{"formula": "Y5Mg5Fe4Al12Si6", "sg": "P4/mmm", "case": "57Fe nuclear gamma resonance (NGR) spectrum", "xc": "r2SCAN", "isomeric shift of Fe referred to alpha iron [mm/s]": 0.22, "Fe Mössbauer ΔEQ [mm/s]": -0.66, "principal component of the electric field gradient at the iron site [×10²¹ V/m²]": -3.63, "iron electric field gradient (EFG) asymmetry parameter": 0.74, "atomic-sphere spin moment ms(Fe) [μ_B]": 1.16}
{"formula": "pyrite-type iron diselenide", "case": "57Fe nuclear gamma resonance (NGR) spectrum", "xc": "r2SCAN", "isomeric shift of Fe referred to alpha iron [mm/s]": 0.43, "Fe Mössbauer ΔEQ [mm/s]": -0.69, "principal component of the electric field gradient at the iron site [×10²¹ V/m²]": -4.12, "iron electric field gradient (EFG) asymmetry parameter": 0.00}
{"formula": "FeCoIr2Be2Si2", "sg": "P-4m2", "case": "57Fe nuclear gamma resonance (NGR) spectrum", "xc": "r2SCAN", "isomeric shift of Fe referred to alpha iron [mm/s]": 0.40, "Fe Mössbauer ΔEQ [mm/s]": -0.01, "principal component of the electric field gradient at the iron site [×10²¹ V/m²]": -0.074, "iron electric field gradient (EFG) asymmetry parameter": 0.00}
{"formula": "Zr2FeNiSb2", "sg": "R3m", "case": "57Fe nuclear gamma resonance (NGR) spectrum", "xc": "r2SCAN", "isomeric shift of Fe referred to alpha iron [mm/s]": 0.13, "Fe Mössbauer ΔEQ [mm/s]": 0.23, "principal component of the electric field gradient at the iron site [×10²¹ V/m²]": 1.38, "iron electric field gradient (EFG) asymmetry parameter": 0.00}
{"formula": "HgFeBr4", "sg": "P-42c", "case": "57Fe nuclear gamma resonance (NGR) spectrum", "xc": "r2SCAN+rVV10", "isomeric shift of Fe referred to alpha iron [mm/s]": 0.75, "Fe Mössbauer ΔEQ [mm/s]": 3.07, "principal component of the electric field gradient at the iron site [×10²¹ V/m²]": 16.3, "iron electric field gradient (EFG) asymmetry parameter": 0.93, "atomic-sphere spin moment ms(Fe) [μ_B]": 3.48}
{"formula": "Rb6ZnFeO5", "sg": "Cm", "case": "57Fe nuclear gamma resonance (NGR) spectrum", "xc": "r2SCAN", "isomeric shift of Fe referred to alpha iron [mm/s]": 0.15, "Fe Mössbauer ΔEQ [mm/s]": 1.76, "principal component of the electric field gradient at the iron site [×10²¹ V/m²]": 10.4, "iron electric field gradient (EFG) asymmetry parameter": 0.29, "atomic-sphere spin moment ms(Fe) [μ_B]": 3.18}
{"formula": "ω-phase FeCu2Al7", "case": "57Fe nuclear gamma resonance (NGR) spectrum", "xc": "r2SCAN", "isomeric shift of Fe referred to alpha iron [mm/s]": 0.07, "Fe Mössbauer ΔEQ [mm/s]": 0.10, "principal component of the electric field gradient at the iron site [×10²¹ V/m²]": 0.60, "iron electric field gradient (EFG) asymmetry parameter": 0.00}
{"formula": "Cs2FeCl5", "sg": "P2_1/c", "case": "57Fe nuclear gamma resonance (NGR) spectrum", "xc": "r2SCAN+rVV10", "isomeric shift of Fe referred to alpha iron [mm/s]": 0.30, "Fe Mössbauer ΔEQ [mm/s]": -0.17, "principal component of the electric field gradient at the iron site [×10²¹ V/m²]": -0.95, "iron electric field gradient (EFG) asymmetry parameter": 0.55, "atomic-sphere spin moment ms(Fe) [μ_B]": 3.79}
{"formula": "C8H12FeK2N12", "sg": "R-3", "case": "57Fe nuclear gamma resonance (NGR) spectrum", "xc": "r2SCAN+rVV10", "isomeric shift of Fe referred to alpha iron [mm/s]": -0.16, "Fe Mössbauer ΔEQ [mm/s]": -0.04, "principal component of the electric field gradient at the iron site [×10²¹ V/m²]": -0.23, "iron electric field gradient (EFG) asymmetry parameter": 0.00}
{"formula": "Sc2FeB6", "sg": "Pbam", "case": "57Fe Mössbauer spectrum", "xc": "r2SCAN", "isomeric shift of Fe referred to alpha iron [mm/s]": 0.14, "Fe Mössbauer ΔEQ [mm/s]": -0.61, "principal component of the electric field gradient at the iron site [×10²¹ V/m²]": -3.25, "iron electric field gradient (EFG) asymmetry parameter": 0.90}
{"formula": "C8H5FeNO2S", "sg": "P2_1/m", "case": "57Fe nuclear gamma resonance (NGR) spectrum", "xc": "r2SCAN+rVV10", "isomeric shift of Fe referred to alpha iron [mm/s]": 0.00, "Fe Mössbauer ΔEQ [mm/s]": 1.55, "principal component of the electric field gradient at the iron site [×10²¹ V/m²]": 9.12, "iron electric field gradient (EFG) asymmetry parameter": 0.37}
{"formula": "C10H8Cl2Fe", "sg": "C2/c", "case": "57Fe Mössbauer spectrum", "xc": "r2SCAN+rVV10", "isomeric shift of Fe referred to alpha iron [mm/s]": 0.40, "Fe Mössbauer ΔEQ [mm/s]": 1.99, "principal component of the electric field gradient at the iron site [×10²¹ V/m²]": 12.0, "iron electric field gradient (EFG) asymmetry parameter": 0.03}
{"formula": "Hf2FeNiBi2", "sg": "I-42d", "case": "57Fe Mössbauer spectrum", "xc": "r2SCAN", "isomeric shift of Fe referred to alpha iron [mm/s]": 0.20, "Fe Mössbauer ΔEQ [mm/s]": 0.05, "principal component of the electric field gradient at the iron site [×10²¹ V/m²]": 0.28, "iron electric field gradient (EFG) asymmetry parameter": 0.00}
{"formula": "FePdAs6", "sg": "C2/m", "case": "57Fe nuclear gamma resonance (NGR) spectrum", "xc": "r2SCAN", "isomeric shift of Fe referred to alpha iron [mm/s]": 0.19, "Fe Mössbauer ΔEQ [mm/s]": -0.28, "principal component of the electric field gradient at the iron site [×10²¹ V/m²]": -1.54, "iron electric field gradient (EFG) asymmetry parameter": 0.84}
{"formula": "C16H12FeO2Se", "sg": "P-1", "case": "57Fe nuclear gamma resonance (NGR) spectrum", "xc": "r2SCAN+rVV10", "isomeric shift of Fe referred to alpha iron [mm/s]": -0.01, "Fe Mössbauer ΔEQ [mm/s]": 1.50, "principal component of the electric field gradient at the iron site [×10²¹ V/m²]": 8.76, "iron electric field gradient (EFG) asymmetry parameter": 0.42}
{"formula": "CsZnFe2Cl8", "sg": "C2/m", "case": "57Fe nuclear gamma resonance (NGR) spectrum", "xc": "r2SCAN+rVV10", "isomeric shift of Fe referred to alpha iron [mm/s]": 0.56, "Fe Mössbauer ΔEQ [mm/s]": 1.53, "principal component of the electric field gradient at the iron site [×10²¹ V/m²]": 8.93, "iron electric field gradient (EFG) asymmetry parameter": 0.41, "atomic-sphere spin moment ms(Fe) [μ_B]": 3.63}
{"formula": "Cu3FeS8", "sg": "R-3", "case": "57Fe nuclear gamma resonance (NGR) spectrum", "xc": "r2SCAN", "isomeric shift of Fe referred to alpha iron [mm/s]": 0.39, "Fe Mössbauer ΔEQ [mm/s]": 0.14, "principal component of the electric field gradient at the iron site [×10²¹ V/m²]": 0.82, "iron electric field gradient (EFG) asymmetry parameter": 0.00}
{"formula": "Ti8FeZn3", "sg": "P4/mmm", "case": "57Fe nuclear gamma resonance (NGR) spectrum", "xc": "r2SCAN", "isomeric shift of Fe referred to alpha iron [mm/s]": -0.26, "Fe Mössbauer ΔEQ [mm/s]": -0.05, "principal component of the electric field gradient at the iron site [×10²¹ V/m²]": -0.31, "iron electric field gradient (EFG) asymmetry parameter": 0.00}
{"formula": "C9H7FeO4", "sg": "P-1", "case": "57Fe nuclear gamma resonance (NGR) spectrum", "xc": "r2SCAN+rVV10", "isomeric shift of Fe referred to alpha iron [mm/s]": 0.05, "Fe Mössbauer ΔEQ [mm/s]": 1.69, "principal component of the electric field gradient at the iron site [×10²¹ V/m²]": 8.92, "iron electric field gradient (EFG) asymmetry parameter": 0.93}
{"formula": "ordered Hf0.5Ti0.5FeIrAl", "sg": "P-4m2", "case": "57Fe nuclear gamma resonance (NGR) spectrum", "xc": "r2SCAN", "isomeric shift of Fe referred to alpha iron [mm/s]": 0.30, "Fe Mössbauer ΔEQ [mm/s]": -0.04, "principal component of the electric field gradient at the iron site [×10²¹ V/m²]": -0.22, "iron electric field gradient (EFG) asymmetry parameter": 0.38}
{"formula": "LaFeCoB2", "sg": "I-4m2", "case": "57Fe nuclear gamma resonance (NGR) spectrum", "xc": "r2SCAN", "isomeric shift of Fe referred to alpha iron [mm/s]": -0.18, "Fe Mössbauer ΔEQ [mm/s]": 0.94, "principal component of the electric field gradient at the iron site [×10²¹ V/m²]": 5.63, "iron electric field gradient (EFG) asymmetry parameter": 0.00}
{"formula": "delta-FeAl3Si2", "sg": "Pbcn", "case": "57Fe nuclear gamma resonance (NGR) spectrum", "xc": "r2SCAN", "isomeric shift of Fe referred to alpha iron [mm/s]": 0.13, "Fe Mössbauer ΔEQ [mm/s]": 0.17, "principal component of the electric field gradient at the iron site [×10²¹ V/m²]": 0.97, "iron electric field gradient (EFG) asymmetry parameter": 0.50}
{"formula": "B2 iron monosilicide", "case": "57Fe nuclear gamma resonance (NGR) spectrum", "xc": "r2SCAN", "isomeric shift of Fe referred to alpha iron [mm/s]": 0.20, "Fe Mössbauer ΔEQ [mm/s]": 0.00}
{"formula": "TiFeRhAl", "sg": "F-43m", "case": "57Fe nuclear gamma resonance (NGR) spectrum", "xc": "r2SCAN", "isomeric shift of Fe referred to alpha iron [mm/s]": 0.20, "Fe Mössbauer ΔEQ [mm/s]": 0.00}